Calculated properties

hydroxylated monoclinic ZrO2(-111), with 4.5 bridging OH per nm², carrying the product of Ru(C6H6)(chd) → Ru(C6H6)* + chd, reaction Ru(C6H6)* + H2 → RuH(C6H6·H)*, 1.33 nm² cell by rev-vdW-DF2//r2SCAN+rVV10 (remark: not checked against measurements; the path runs on past a lower product) → ΔE, separated reactants → adsorbed products 0.15 eV
bare W(110) surface, tetrakis(dimethylamido)hafnium adsorbed on a full inhibitor layer of pentanenitrile (bound by BuCN → C5H8N* + ½ H2; 2.7 per nm²), 1.48 nm² cell by rev-vdW-DF2//r2SCAN+rVV10 (remark: not checked against measurements) → molecular adsorption energy, E(surface + molecule) − E(surface) − E(molecule) -0.77 eV
hydroxylated (0001) face of hexagonal La₂O₃ at an areal OH density of 10.0 nm⁻², tricarbonyl(trimethylenemethane)ruthenium adsorbed, 1.20 nm² cell, gas at 10 Pa by transition-state theory on optB88-vdW//r2SCAN+rVV10 (remark: not checked against measurements; includes a rearrangement of the surface; the slab has a lower form; the surface has many forms, and lower ones may exist) → log10 of the fractional coverage of physisorbed or chemisorbed intact molecules in equilibrium with the gas at 250 °C, not counting reactions -6.3
pristine (100) surface of TiN, reaction C7H5O2* → C7H5O* + O* at a full inhibitor layer of benzoic acid (bound by PhCOOH → C7H5O2* + ½ H2; 5.6 per nm²), 1.78 nm² cell by transition-state theory on rev-vdW-DF2//r2SCAN+rVV10 (remark: r2SCAN+rVV10 missed its lab check on layers' densities and losses; with estimated vibrations) → Arrhenius parameter E_a for the forward rate constant at 250 °C 2.72 eV, log10 of the forward rate constant in s⁻¹ at 250 °C -13.0, lg(r_f / s⁻¹) per site, reverse reaction excluded, T = 250 °C -13.0
a-TiO₂ at 4.1 OH nm⁻² with surface-bound O-MoO₂(acac)* from the MoO₂(acac)2 + O-H* ligand-exchange step with Hacac elimination, reaction MoO2(acac)* + H2 → (MoO2(acac)·H2)* (with its H-H bond parted), 1.46 nm² cell by rev-vdW-DF2//r2SCAN+rVV10 (remark: not checked against measurements; a structure isn't fully relaxed; one patch of a glass that a learned potential made; the precursor's own reaction is doubtful) → energy of the adsorbed products relative to the separated reactants, with surface annealing 0.28 eV
bare Cu(111) surface, tricarbonyl(trimethylenemethane)ruthenium adsorbed on a full inhibitor layer of butyltrihydroxysilane (bound by Si(nBu)(OH)3 → SiC4H11O3* + ½ H2; 5.4 per nm²), 1.48 nm² cell by optB88-vdW//r2SCAN+rVV10 (remark: not checked against measurements; the reference layer relaxed to a lower form) → molecular adsorption energy, E(surface + molecule) − E(surface) − E(molecule) -0.42 eV
bare Ir(111) surface, reaction MoF6 → MoF5* + F*, 1.02 nm² cell by optB88-vdW//r2SCAN+rVV10 (remark: r2SCAN+rVV10 missed its lab check on barriers; a higher saddle may lie on the way; the adsorbed molecule has a nearly broken bond; the saddle may be that of another motion) → barrier height measured from the adsorbed state 0.22 eV
a-HfO₂ (6.7 OH/nm²), reaction C8H18O3P* + H2O → OctPO3H2 + OH* at a full inhibitor layer of octylphosphonic acid (bound by OctPO3H2 + OH* → PC8H17O3* + H* + H2O; 5.0 per nm²), 1.19 nm² cell, gas at 10 Pa by transition-state theory on ωB97M-V//r2SCAN+rVV10 (remark: r2SCAN+rVV10 missed its lab check on layers' densities and losses; a higher saddle may lie on the way; an unconfirmed saddle; one patch of a glass that a learned potential made; other bonds change too; the loss may only thin the layer; the top comes before the co-reactant splits; with estimated vibrations) → base-10 logarithm of the per-site net rate in s⁻¹ at 150 °C, assuming no competing reactions -11.5, base-10 logarithm of the per-site net rate in s⁻¹ at 250 °C, assuming no competing reactions -7.4, base-10 logarithm of the per-site net rate in s⁻¹ at 350 °C, assuming no competing reactions -4.8, base-10 logarithm of the per-site net rate in s⁻¹ at 450 °C, assuming no competing reactions -3.3
bare cubic TaN(100), distorted, reaction Si(nPr)(OMe)3 → C6H15O3Si* + H* (by C-H scission, on the surface's metal atoms; Si(nPr)(OMe)3 = trimethoxy(propyl)silane), 1.54 nm² cell, gas at 10 Pa by transition-state theory on optB88-vdW//r2SCAN+rVV10 (remark: r2SCAN+rVV10 missed its lab check on sticking probabilities; a structure isn't fully relaxed; its electronic state is in doubt; the ideal slab's distortion is peculiar to this cell) → Arrhenius activation energy referenced to the adsorbed state at 250 °C 1.22 eV, log10 of the forward rate constant from the adsorbed state (s⁻¹) at 250 °C -0.1, log10(k_rev/s⁻¹) at 250 °C -1.1, log10 of the reaction probability per surface collision at 250 °C 0.0
wurtzite CoO(0001) with 5.7 bridging OH per nm² (a model of cobalt's native oxide), reaction [C2H5O]* + Hf(NMe2)4 → NMe2* + [C2H5O]Hf(NMe2)3 (Hf(NMe2)4 = tetrakis(dimethylamido)hafnium) at a full inhibitor layer of ethanol (bound by EtOH + OH* → C2H5O* + H2O; 5.7 per nm²), 1.40 nm² cell by rev-vdW-DF2//r2SCAN+rVV10 (remark: not checked against measurements; an unconfirmed saddle; this method nearly closes the oxide's gap) → transition-state level, with the zero of energy at the separated reactants 1.60 eV, barrier height measured from the adsorbed state 2.18 eV
amorphous Ta₂O₅ surface with an OH density of 4.7 nm⁻² and chemisorbed O-Mo(PhEt)(PhEt·H)* formed when Mo(PhEt)2 reacts at O-H* with H transferred to one ethylbenzene ligand, reaction Mo(PhEt)(PhEt·H)* + H2 → MoH(PhEt)* + PhEt·H2, 1.27 nm² cell, gas at 10 Pa by transition-state theory on optB88-vdW//r2SCAN+rVV10 (remark: not checked against measurements; a lower path may exist; a structure isn't fully relaxed; includes a rearrangement of the surface; one patch of a glass that a learned potential made; the precursor's own reaction is doubtful; the reference surface isn't in its lowest form; the saddle may be that of another motion; the slab has a lower form; the surface rearranged as it relaxed) → base-10 logarithm of the per-site net rate in s⁻¹ at 150 °C, assuming no competing reactions -4.4, base-10 logarithm of the per-site net rate in s⁻¹ at 250 °C, assuming no competing reactions -2.6, base-10 logarithm of the per-site net rate in s⁻¹ at 350 °C, assuming no competing reactions -1.3, base-10 logarithm of the per-site net rate in s⁻¹ at 450 °C, assuming no competing reactions -0.4
amorphous MoO3 with 4.1 OH per nm² (a model of molybdenum's native oxide), carrying the product of O-H* + MoOF4 → O-MoOF3* + HF, reaction MoOF3* + H2 → MoHOF2* + HF, 1.46 nm² cell, gas at 10 Pa by transition-state theory on r2SCAN+rVV10 (remark: not checked against measurements; from a constrained structure, not a true saddle; one patch of a glass that a learned potential made; the precursor's own reaction is doubtful; with estimated vibrations) → base-10 logarithm of the per-site net rate in s⁻¹ at 150 °C, assuming no competing reactions -12.3, base-10 logarithm of the per-site net rate in s⁻¹ at 250 °C, assuming no competing reactions -9.2, base-10 logarithm of the per-site net rate in s⁻¹ at 350 °C, assuming no competing reactions -7.1, base-10 logarithm of the per-site net rate in s⁻¹ at 450 °C, assuming no competing reactions -5.5
amorphous Si3N4 with 4.3 NH2 and 4.3 NH per nm², carrying the product of N-H* + Ru(acac)3 → N-Ru(acac)2* + Hacac, reaction Ru(acac)2* + H2 → RuH(acac)* + Hacac, 2.33 nm² cell, gas at 10 Pa by transition-state theory on HSE06-D3(BJ)//r2SCAN+rVV10 (remark: not checked against measurements; a higher saddle may lie on the way; an approximate top, which may be no true saddle; its edge-sharing tetrahedra may be unusually reactive; one patch of a glass that a learned potential made; the slab has a lower form) → Arrhenius activation energy referenced to the adsorbed state at 250 °C 1.15 eV, log10 of the forward rate constant from the adsorbed state (s⁻¹) at 250 °C -1.0, log10(k_rev/s⁻¹) at 250 °C 7.8, log10 of the reaction probability per surface collision at 250 °C -13.7
bare Mo(110) surface, diethylzinc adsorbed on a full inhibitor layer of butanethiol (bound by BuSH → C4H9S* + ½ H2; 5.9 per nm²), less one molecule per cell,, 1.54 nm² cell by optB88-vdW//r2SCAN+rVV10 (remark: not checked against measurements) → molecular adsorption energy, E(surface + molecule) − E(surface) − E(molecule) -0.55 eV
non-crystalline Al₂O₃ with an areal fluorine density of 7.2 atoms nm⁻², reaction [C5H15NSi]* + HfCl4 → [C5H15NSi]·HfCl4 at a full inhibitor layer of (dimethylamino)trimethylsilane (bound by SiMe3(NMe2) → SiMe3(NMe2)*; 0.9 per nm²), 1.11 nm² cell by rev-vdW-DF2//r2SCAN+rVV10 (remark: not checked against measurements; one patch of a glass that a learned potential made; the slab has a lower form) → transition-state level, with the zero of energy at the separated reactants 1.15 eV, barrier height measured from the adsorbed state 2.29 eV, ΔE, separated reactants → adsorbed products 0.37 eV, ΔE_rxn (separated reactants → separated products) 1.11 eV
rutile SnO₂(110) terminated by 4.7 terminal and 4.7 bridging OH groups per nm², reaction O-H* + RuCp2 → O-Ru(C5H5)* + CpH (RuCp2 = bis(cyclopentadienyl)ruthenium), 1.29 nm² cell, gas at 10 Pa by transition-state theory on r2SCAN+rVV10 (remark: this method missed its lab check on sticking probabilities; an electron probably moves on adsorption; other bonds change too; sensitive to the slab's thickness) → base-10 logarithm of the per-site net rate in s⁻¹ at 150 °C, assuming no competing reactions -16.9, base-10 logarithm of the per-site net rate in s⁻¹ at 250 °C, assuming no competing reactions -12.8, base-10 logarithm of the per-site net rate in s⁻¹ at 350 °C, assuming no competing reactions -10.0, base-10 logarithm of the per-site net rate in s⁻¹ at 450 °C, assuming no competing reactions -8.1
a-SiO₂ (4.1 OH/nm²), (cyclopentadienyl)tris(dimethylamido)zirconium adsorbed on a full inhibitor layer of (dimethylamino)trimethylsilane (bound by SiMe3(NMe2) + H* → SiC3H9* + C2H7N; 2.8 per nm²), less one molecule per cell,, 1.45 nm² cell, gas at 10 Pa by transition-state theory on HSE06-D3(BJ)//r2SCAN+rVV10 (remark: not checked against measurements; one patch of a glass that a learned potential made; the slab has a lower form; with estimated vibrations) → log10 of the fractional coverage of physisorbed or chemisorbed intact molecules in equilibrium with the gas at 250 °C, not counting reactions -7.8
bare Ru(0001) surface, reaction Ir(acac)3 → C15H20IrO6* + H* (by C-H scission; Ir(acac)3 = tris(acetylacetonato)iridium), 1.57 nm² cell by RPBE//r2SCAN+rVV10 (remark: r2SCAN+rVV10 missed its lab check on barriers) → transition-state level, with the zero of energy at the separated reactants 1.74 eV
OH-terminated disordered RuO₂ layer on Ru(0001) at 3.8 OH/nm², modelling native ruthenium oxide, reaction O-H* + Hf(NMe2)4 → O-Hf(NMe2)3* + HNMe2 (Hf(NMe2)4 = tetrakis(dimethylamido)hafnium) at a full inhibitor layer of 3-hexyne (bound by hexyne → C6H10*; 0.6 per nm²), 1.57 nm² cell, gas at 10 Pa by transition-state theory on optB88-vdW//r2SCAN+rVV10 (remark: not checked against measurements; an unconfirmed saddle; its electronic state is in doubt; one patch of a glass that a learned potential made; with estimated vibrations) → Arrhenius activation energy referenced to the adsorbed state at 250 °C 0.64 eV, log10 of the forward rate constant from the adsorbed state (s⁻¹) at 250 °C 6.9, log10(k_rev/s⁻¹) at 250 °C 4.1, log10 of the reaction probability per surface collision at 250 °C 0.0
bare Rh(111), reaction C4H9S* → C4H9* + S* at a full inhibitor layer of butanethiol (bound by BuSH → C4H9S* + ½ H2; 7.0 per nm²), 0.99 nm² cell by rev-vdW-DF2//r2SCAN+rVV10 (remark: r2SCAN+rVV10 missed its lab check on layers' densities and losses; its electronic state is in doubt; r2SCAN+rVV10's magnetism here may be an artefact; the products may lie far above their lowest places) → ΔE_rxn to the adsorbed products 1.29 eV
bare Co(0001) surface, reaction [C4H9S]* + CoCp2 → C5H5* + [C4H9S]Co(C5H5) (CoCp2 = bis(cyclopentadienyl)cobalt) at a full inhibitor layer of butanethiol (bound by BuSH → C4H9S* + ½ H2; 6.1 per nm²), less one molecule per cell,, 1.47 nm² cell by optB88-vdW//r2SCAN+rVV10 (remark: not checked against measurements; a structure isn't fully relaxed; an inhibitor lifts off the surface, over an unknown barrier; from a constrained structure, not a true saddle; its electronic state is in doubt) → transition-state level, with the zero of energy at the separated reactants 1.93 eV, barrier height measured from the adsorbed state 2.61 eV